{"compound": "H-covered ZrN(100) at a coverage of 7.2 H atoms/nm², starting from the clean surface", "system": "simulation cell with a 0.84 nm² cross-section parallel to the surface", "method": "r2SCAN+rVV10", "remark": "a rebuilt layer, which a real surface needn't reach; from a provisional projection", "initial-state average ICOHP of the back bonds to N left unbroken, for surface Zr that gains 1 added H neighbours [eV]": -3.69, "back-bond strength as mean ICOHP after modification, intact Zr–N bonds of surface Zr bonded to 1 added H [eV]": -3.59}